Formula & Symmetry & Case & Method & Remark & Result \\
\hline
rhombohedral MgSc$_{2}$SiO$_{6}$ & No. 146 & - & DFT-r2SCAN & - & mean atomic volume 10.0 Å^3/atom \\
orthorhombic HgZn$_{3}$Te$_{4}$ & No. 25 & - & DFT-PBEsol & doubtful & average high-frequency dielectric constant 10.64; mean long-wavelength refractive index 3.261 \\
monoclinic Nb$_{2}$GaB & No. 8 & - & HISS & - & average DOS within approximately ±0.4 eV of the Fermi level 0.268 states/eV per atom \\
MgGa2Se3Te & P1 & +1.5% uniaxial strain along [010], other dimensions held & TASK & - & calculated smallest valence-to-conduction band gap at the same k-point 3.074 eV \\
monoclinic Cs$_{2}$KLa$_{3}$Te$_{6}$ & No. 12 & - & DFT-PBEsol & - & formation energy per atom -1.45 eV/atom \\
orthorhombic Nb$_{4}$Cu & No. 69 & - & DFT-HSE06 & - & mean atomic volume 16.7 Å^3/atom \\
Mo2Ru2CoIrSi6 & Fmm2 & - & DFT-PBEsol & - & formation energy per atom -0.35 eV/atom \\
Sr2Ca4TeSe5 & C2 & - & DFT-PBEsol & - & static relative permittivity 12.5 \\
orthorhombic Zn$_{2}$Cd$_{3}$S$_{2}$Te$_{3}$ & No. 44 & - & PET-MAD-S 1.6 (machine-learned potential) & - & G$_{Hill}$ 18.13 GPa; E$_{VRH}$ 48.34 GPa; ω$_{max}$(Γ) of the simulation cell 289.1 cm-1; energy of mixing ΔE$_{mix}$ (reference states: Cd$_{5}$S$_{2}$Te$_{3}$ and Zn$_{5}$S$_{2}$Te$_{3}$, both in space group Imm2) -2.760 meV/atom; Poisson's ratio (Hill) 0.333; longitudinal sound velocity v$_{l}$ (polycrystalline) 3.674 km s⁻¹ \\
tetragonal MgScAuPt & No. 99 & - & PET-MAD-S 1.6 (machine-learned potential) & without LO-TO splitting & highest phonon wavenumber at q = 0 (without LO–TO splitting) 284 cm-1 \\
In3Al2AsSb4 & R3m & - & optB88-vdW & - & formation energy per atom -0.17 eV/atom \\
monoclinic Pb$_{4}$Cd$_{2}$Se$_{3}$Te$_{3}$ & No. 8 & - & DFT (LDA) & - & mean atomic volume 27.7 Å^3/atom \\
orthorhombic Nb$_{2}$CSi & No. 44 & at the lattice parameters of W$_{2}$CSi & DFT-r2SCAN & - & calculated band gap 0.00 eV \\
cubic LiSr$_{4}$B$_{3}$N$_{6}$ & No. 229 & - & DFT-HSE06 & - & calculated band gap 3.21 eV \\
hexagonal TiCuIn & No. 194 & - & DFT-HSE06 & - & compression modulus 113 GPa \\
Mg4ZnCdS6 & C2/m & - & DFT-PBEsol & - & static relative permittivity 23.8 \\
rhombohedral KHI$_{2}$ & No. 166 & - & r²SCAN+D3(BJ) & without LO-TO splitting & highest phonon wavenumber at q = 0 (without LO–TO splitting) 773 cm-1 \\
Ba8SiGe3O16 & Pm & - & DFT-r2SCAN & doubtful & harmonic average of the effective mass of holes over crystal directions 3.469 mₑ \\
Mg2STe & P3m1 & +1.5% biaxial strain in the (0001) plane & DFT-r2SCAN & without LO-TO splitting & highest phonon wavenumber at q = 0 (without LO–TO splitting) 346 cm-1 \\
rhombohedral Sc$_{2}$Te$_{3}$ & No. 167 & - & DFT-r2SCAN & - & formation energy per atom -1.42 eV/atom \\
tetragonal TiCoSb & No. 129 & - & DFT (LDA) & - & average DOS within approximately ±0.2 eV of the Fermi level 0.542 states/eV per atom \\
SrCaTi2SnO8 & Cm & - & Hartree-Fock & doubtful: the cell and its end members may not have kept one structure & energy of mixing ΔE$_{mix}$ (reference states: Ca$_{2}$Ti$_{2}$SnO$_{8}$ and Sr$_{2}$Ti$_{2}$SnO$_{8}$, both in space group C2/m) 7.478 meV/atom \\
tetragonal Sn$_{2}$PbSi$_{5}$ & No. 111 & - & DFT-HSE06 & - & calculated smallest valence-to-conduction band gap at the same k-point 0.542 eV; G$_{Hill}$ 45.06 GPa; E$_{VRH}$ 110.7 GPa; second-order elastic constant C$_{11}$ 112.0 GPa; second-order elastic constant C$_{12}$ 45.17 GPa; second-order elastic constant C$_{13}$ 46.13 GPa \\
monoclinic Ba$_{2}$Ga$_{3}$Si$_{3}$In$_{2}$ & No. 5 & - & r²SCAN-L & - & average DOS within approximately ±0.4 eV of the Fermi level 0.329 states/eV per atom \\